DFT results

amorphous CaMgSi2O6, one He atom, at one cell's lowest site, centred 2.6 Å from the nearest atom of the undisturbed glass, closest contact He to O 2.65 Å, at rest by r2SCAN+rVV10 (remark: a learned potential made the glass) -> Bader charge of He -0.02 e, largest displacement of an atom of the glass 0.05 Å, strain energy of the glass 0.00 eV
titanium (Ti) [P63/mmc], He interstitial migration, at the highest-energy saddle point for 3D diffusion, He coordinated by 4 Ti by r²SCAN -> Bader charge of He -0.20 e, Bader volume of He 4.8 Å³
tantalum metal (Ta) [P42/mnm], He(i) center, another low-energy configuration, He with 4 neighboring Ta, 1.88 Å from the closest Ta site of the perfect crystal by r²SCAN -> Bader charge of He -0.20 e, Bader volume of He 4.0 Å³
Pt [Fm-3m], interstitial He, most stable site, He next to 2 Pt by r²SCAN (remark: run without spin, though r2SCAN would give the crystal moments) -> Bader charge of He -0.06 e, Bader volume of He 3.3 Å³
single He atom inserted into amorphous MoN, in one cell, at the most stable site, with nearby atoms N 2.13, N 2.22, N 2.23, Mo 2.28, N 2.28, Mo 2.68, Mo 2.73, Mo 2.85, Mo 2.88 Å away by r²SCAN (remark: a learned potential made the glass) -> Bader charge of He -0.06 e, rough partial volume of He 2.5 Å³, largest displacement of a host atom (one of N) 0.10 Å